Calculated properties

| Crystal | Space group | System | Method | Volume [Å³/atom] |
|---|---|---|---|---|
| hexagonal Co3Si | P63/mmc | - | PET-OMAD-S (machine-learned potential) | 10.1 |
| orthorhombic MgZn3S2Se2 | Pmm2 | - | HSE12s | 22.2 |
| tetragonal SrCd4Ge3 | P4/mmm | - | optB88-vdW | 24.6 |
| cubic Ba2AlSbO6 | Fm-3m | - | GGA-PBEsol | 12.5 |
| trigonal CaMgCo2Si2 | P-3m1 | at 3 GPa | PET-OMat-S (machine-learned potential) | 15.7 |
| tetragonal CaPtGa6 | P4/mmm | +1% biaxial strain in the (001) plane | r²SCAN | 19.0 |
| orthorhombic Y2Sc2BiSe3 | Cmmm | - | r²SCAN | 24.0 |
| monoclinic Ge2H12B2N2 | P21/c | - | BEEF-vdW | 11.4 |
| TaNbO4 | Pmn21 | - | MACE-MPA-0 (machine-learned potential) | 12.2 |
| tetragonal HfNbO4 | I-4m2 | - | r²SCAN | 13.5 |
| triclinic GaAlB2As4 | P1 | - | r²SCAN | 18.2 |
| tetragonal BiGa2AlN4 | I-4 | - | HSE06 | 13.0 |
| tetragonal Rh2CoAs | I4/mmm | - | GGA-PBEsol | 12.9 |
| monoclinic Sr2Ca3Pt2 | C2/m | - | r²SCAN | 31.4 |
| Mo2RhCo | P4/mmm | - | MACE-MPA-0 (machine-learned potential) | 13.9 |
| tetragonal ZrAu4 | I4/m | - | EAM (force field) | 18.8 |